DFT (r2SCAN) predicts that GaAs:Sc (F-43m, N_Sc = 3.4×10²⁰ cm⁻³, 1.56% of Ga sites) (ordered doping, neutral -43m-symmetry centers, lattice parameters constrained to those of the undoped r2SCAN crystal) (remark: not checked against measurements) has a mean nearest-neighbour distance of scandium of 2.588 Å, a Sc off-center displacement of 0.00 Å and a mean nearest-neighbour distance at the substitution site in the pristine host of 2.454 Å.